Calculated properties

Crystal & Symmetry & Case & Functional & Remark & Result \\
\hline
TaTiAlO6(100) surface & P42nm & 9.2 Å film & AM05 & - & ionization energy 7.56 eV \\
TiNiSi2 & - & (100) film, about 11 Å thick (on the ordered crystal's own axes) & HSE06 & - & density of states within about 0.2 eV of the Fermi energy 0.470 states/eV per atom \\
BaCaCdSb2 & Cmc21 & (100) surface, 7.1 Å film & r²SCAN+D3(BJ)-ATM & doubtful: it includes the strain energy of another functional's geometry & surface energy per unit area 0.83 J/m² \\
In3Sr2Ba & P4/mmm & - & LDA & - & density of states within about 0.2 eV of the Fermi energy 0.688 states/eV per atom \\
Al3AgNiPt(11-20) surface & P3m1 & 4.3 Å film & HSE06 & - & work function Φ 4.51 eV \\
BiAgBaS3 & P21/m & - & HSE06 & - & formation energy per atom -0.98 eV/atom \\
IrRuO4 & Cmmm & substitutional F on the O site (F_O) (next to 2 Ir and 1 Ru), 1 in 16 & mBEEF & - & density of states within about 0.4 eV of the Fermi energy 0.456 states/eV per atom \\
FeCo2(101) surface & I4/mcm & 5.1 Å film & PBEsol & - & ⟨dNN⟩ 2.291 Å; film thickness measured between the outermost atomic centers 4.043 Å; minimum interatomic distance 2.270 Å \\
SnZn3Sr2Ge4 & P-4m2 & - & HSE06 & - & density of states within about 0.4 eV of the Fermi energy 0.163 states/eV per atom \\
ordered Mg0.5Zn0.5O & C2/m & substitutional H on the O site (H_O) (next to 5 Mg and 1 Zn), 1 in 18 & r²SCAN & - & lattice parameter along the a axis 9.977 Å; lattice parameter b 3.008 Å; c-axis length 8.601 Å; average of the 6 shortest interatomic distances from the doping site 2.224 Å; per-atom volume change ΔV/V0 2.163 % \\
K2GeF6 & Fm-3m & (110) surface, 11.6 Å film & r²SCAN+rVV10 & - & electron affinity 1.83 eV \\
CuPS(010) surface & Pnma & 8.8 Å film & r²SCAN & - & density of states within about 0.2 eV of the Fermi energy 0.349 states/eV per atom \\
AlIn2P3(110) surface & Cmc21 & 8.0 Å film & HSE06 & - & ionization energy 5.99 eV \\
ordered ScP0.5As0.5(11-20) surface & P63/mmc & 9.4 Å film & r²SCAN & - & ⟨dNN⟩ 2.608 Å; film thickness measured between the outermost atomic centers 7.772 Å; minimum interatomic distance 2.559 Å \\
Zn3Rb2O4 & C2/c & neutral Rb monovacancy (V_Rb), 36-atom cell & r²SCAN & doubtful: the moment doesn't fit the electron count, so bands are partly filled on this k-mesh & net spin magnetic moment per cell 0.774 μB; largest single-site spin moment (m_max) 0.069 μB \\
V5Ba5O14 & P-3m1 & substitutional Hf on the vanadium site (Hf_V) (site 2 of 3), 1 in 5 & HSE06 & doubtful & net spin magnetic moment per cell 4 μB; largest single-site spin moment (m_max) 2.310 μB \\